Computed values

HISS run on tetragonal PtAgCu3 in I4mm, neutral interstitial H, 25-atom supercell (remark: doubtful) finished: DOS near EF (about ±0.4 eV) = 0.250 states/eV per atom
rev-vdW-DF2 run on Bi6Te7S in Cm finished: atomic volume = 33.6 A^3/atom
rev-vdW-DF2 run on trigonal ZrTi3C2 in P-3m1, neutral Ti vacancy defect, 36-site supercell, all Δμ = 0 relative to the elemental phases (remark: doubtful: it includes the strain energy of another functional's geometry) finished: defect formation energy = 4.37 eV
optB88-vdW run on β-OsP4 in P-1 finished: calculated smallest direct gap = 1.473 eV; vs expt.: band gap 0.6 eV (h, triclinic, powder, 450 to 500 K, thermal gap, twice the resistivity activation energy, resistivity vs temperature)
r2SCAN run on monoclinic Zr6NbMoC8 in C2/m, neutral Zr vacancy defect (site 2 of 3), 48-site supercell, all Δμ = 0 relative to the elemental phases finished: defect formation energy = 9.12 eV
r2SCAN run on WSi, slab model of the (101) surface, approximately 11 Å thick, with Ge on the outermost Si sites finished: DOS near EF (about ±0.2 eV) = 0.329 states/eV per atom
PBEsol+DMFT run on thortveitite-type dicobalt diphosphate, (110) surface plane, 15.0 Å thin film finished: long-time d-shell moment in the paramagnet (maximum over sites) = 2.942 Bohr magnetons, maximum equal-time d-shell moment = 2.954 Bohr magnetons
rSCAN run on NbMoSi in P-62m finished: DOS near EF (about ±0.4 eV) = 0.399 states/eV per atom
PBEsol run on hexagonal WNi2 in P6/mmm, (10-10) surface plane, 14.0 Å thin film finished: E_vac − EF = 4.93 eV
PET-OMAD-S (machine-learned potential) run on hexagonal ZrCuSn in P63mc, neutral Cu vacancy defect, 36-site supercell, all Δμ = 0 relative to the elemental phases finished: defect formation energy = 0.60 eV
PBEsol run on Hf5Ru4Zn in P4/mmm, neutral Zn vacancy, 40-atom cell, from the pure elements finished: defect formation energy = 1.68 eV
TASK run on monoclinic Mn4GaAl5 in C2/m finished: net magnetic moment μ = 1.28 μB per atom
r²SCAN+D3(BJ) run on orthorhombic Hg3Zn2Te5 in Imm2 finished: formation energy = -0.31 eV per atom
OFR2 run on tetragonal YSc2Sb3 in I4/mmm finished: DOS near EF (about ±0.2 eV) = 0.143 states/eV per atom
r2SCAN run on cubic Hf4Co7Ge6 in Im-3m, Hf-site W, 1 of 8 replaced (remark: doubtful: the cells may be in different spin or electronic states, so their differences needn't come from the stated change) finished: unit cell dimension a = 7.769 Å, average distance from the dopant site to its 12 nearest neighbors = 2.737 Å, relative change in volume per atom = -0.412 %
PBEsol run on triclinic In2Ga5Sb7 in P1, neutral interstitial Li, 28-site supercell, all Δμ = 0 relative to the elemental phases (remark: doubtful) finished: defect formation energy = -0.30 eV
HSE06 run on orthorhombic Li2LaSbO4 in Imma finished: formation energy = -2.13 eV per atom
OFR2 run on trigonal Nb2W2S7Te in P3m1, Nb-site Sb (3-fold site), 16.7% Sb-doped finished: DOS near EF (about ±0.4 eV) = 0.343 states/eV per atom
PBEsol run on tetragonal SrCu2AsSb in P4/nmm, Sb-site Sn, 1 of 8 replaced finished: substitution energy = 0.47 eV
LAK run on rhombohedral calcium metagermanate (CaGeO3) in R-3, neutral Ca vacancy defect, 40-atom supercell finished: net μ_spin per cell = 2 Bohr magnetons, maximum local spin moment = 0.348 Bohr magnetons
PBEsol run on tetragonal Ag3Cu in P4/nmm, (100) surface plane, 4.3 Å thin film (remark: doubtful) finished: E_vac − EF = 4.39 eV
PBEsol run on orthorhombic Sr3Pd3Ga2Sn in Amm2 finished: DOS near EF (about ±0.4 eV) = 0.480 states/eV per atom, SrPdGa–SrPdSn mixing energy (P-62m endmembers as reference) = 3.552 meV atom⁻¹
r2SCAN run on orthorhombic CdSiN2 in Pna21, (010) surface plane, 6.7 Å thin film finished: surface energy per unit area = 1.89 J/m²
r2SCAN run on tetragonal Li4IrO5 in I4/m finished: DOS near EF (about ±0.2 eV) = 0.490 states/eV per atom